Computed values

Q: What does SCAN give for FeZr2 (I4/mcm, #140) (uniaxial strain ∥ [100]: +0.5%)?
A: The DOS near EF (about ±0.2 eV) is 0.846 states/eV per atom.

Task: estimate the SCAN result for Au2CoCu (C2/m, #12) (under 12 GPa pressure).
Answer: DOS near EF (about ±0.2 eV) 0.438 states/eV per atom, average electron speed at the Fermi level 5.979 10⁵ m/s, DOS spin polarization near EF -41.87 % and maximum atom-resolved spin moment 1.776 μ_B